DFT results

Crystal & Symmetry & Case & measured & Theory & Remark & Result \\
\hline
Pt$_3$Ga$_7$ & No. 229 & - & - & r2SCAN+rVV10 & - & net moment 0.00 μB/atom \\
Ba$_3$Ta$_5$N$_{10}$ & No. 12 & - & - & DFT-PBE & - & volume 15.4 Å³/atom \\
PtBe2 & Fd-3m & (331) surface & - & DFT-PBE & - & surface energy 1.72 J/m2 \\
MgGa2Se4 & P-3m1 & - & - & HSE06+D3 & - & net moment 0.00 μB/atom \\
TiGe$_2$N$_4$ & No. 164 & - & - & DD-r2SCANH with spin-orbit coupling & - & calculated band gap 1.99 eV \\
LaAgSi & No. 187 & - & - & DFT-r2SCAN & - & energy of formation -0.58 eV/atom \\
Li$_5$AgO$_3$ & No. 12 & compare: mixture & - & LDA against the same mixture & - & energy in LDA above the mixture of its competing phases 32 meV per atom \\
HfCd & P4/nmm & (001) surface & - & DFT-r2SCAN & - & surface energy 1.04 J/m2 \\
NpO$_3$ & No. 140 & - & - & DFT-r2SCAN & - & energy above competing phases -68 meV/atom \\
BaPtCd & No. 62 & (001) surface & - & DFT-PBE & - & work function 2.27 eV \\
BaLa$_2$PdO$_5$ & No. 127 & (101) surface & - & DFT-r2SCAN & - & ionization energy 3.84 eV \\
Ca2Ir2Ge & Immm & (001) surface & - & DFT-PBE & - & surface energy 0.74 J/m2 \\
SnS grown at 300 °C (anion share 0.9) with Li at a doping level of 10^18.7 cm⁻³ & - & - & - & HSE (33% exact exchange) defect energies in mass action & - & log10 of the holes per cm³ 18.70; log10 of the compensating charge per cm³ 12.24; log10 of the solubility per cm³ 19.23; supersaturation -0.125 eV \\
ZnTe–CdTe alloy (10% CdTe) doped with P to 10^17.05 cm⁻³, grown at 1000 °C, anion share 0 and a hydrogen partial pressure of 10^0 bar, with a post-growth anneal at 400 °C & - & - & - & r2SCAN & - & log10 of the holes per cm³ 17.77; acceptor level 0.0452 eV; log10 of the compensating charge per cm³ 13.9; supersaturation -1.45 eV \\
Li$_2$PtO$_3$ & No. 12 & (10-1) surface & - & DFT-r2SCAN & - & surface energy 1.40 J/m2 \\
BaCo$_2$Ge$_2$ & No. 139 & - & - & DFT-r2SCAN & - & largest atomic moment 1.30 μB; magnetisation 0.00 T; size of the spin polarisation at Fermi level 0.0 %; lead of parallel spins over the best other order -47.9 meV per magnetic atom \\
Cu(NH$_3$)Cl & No. 199 & - & - & r2SCAN+rVV10 & - & density 2.73 g/cm³; energy above competing phases 50 meV/atom; cohesive energy 3.41 eV/atom \\
bixbyite In$_2$O$_3$ & - & - & band gap = 2.8 eV (cubic) & DFT-HSE06 & - & calculated least direct gap 2.60 eV \\
MgCoNiSi$_2$ & No. 129 & - & - & DFT-PBEsol & - & volume 13.6 Å³/atom \\
KCa$_2$CuCl$_6$ & No. 146 & - & - & rev-vdW-DF2 & - & calculated least direct gap 2.76 eV \\
Ca$_2$Pd$_2$Ag & No. 71 & - & - & DFT-r2SCAN & - & net moment 0.00 μB/atom \\
ThCu$_2$Si$_2$ & No. 139 & (116) surface & - & r2SCAN+rVV10 & - & surface energy 1.77 J/m2 \\
Ti$_3$InN & No. 221 & - & - & DFT-PBE & - & energy of formation -0.86 eV/atom \\
NaHf4P5 & C2/m & (31-2) surface & - & DFT-r2SCAN & - & work function 3.83 eV \\
LaNiGa2 & Cmmm & (131) surface & - & RPBE & on (131), nearest to Ga & barrier to splitting gaseous N2 in RPBE 0.68 eV; barrier to splitting adsorbed N2 in RPBE 1.04 eV; transition-state energy for splitting N2 in RPBE 0.68 eV \\
Rh$_3$TeS & No. 99 & (001) surface & - & RPBE & - & adsorption energy of H by RPBE -0.17 eV; adsorption energy of S by RPBE 0.05 eV; adsorption energy of H less that of S by RPBE -0.22 eV \\
Al$_3$Sc in the L1_2 structure at scandium richness 0.2 & - & - & - & DFT-PBE & - & mean work function 4.22 eV; mean surface stress 1.64 N/m \\
ThTeI$_2$ & No. 12 & - & - & r2SCAN+D4 & - & volume 37.9 Å³/atom \\
ZrTcP & P-62m & (11-21) surface & - & DFT-PBE & - & adsorption energy of N by PBE -1.24 eV \\
C-face 3C-SiC(111) terminated with 2/3 H and 1/3 Cl & - & - & - & DFT-PBEsol & counted from the hydrogen-terminated face & added surface stress 0.0610 N/m \\
CsRbH$_2$ & No. 225 & - & - & DFT-HSE06 & - & calculated least direct gap 3.89 eV \\
RhOF & No. 14 & - & - & DFT-r2SCAN & - & net moment 0.00 μB/atom \\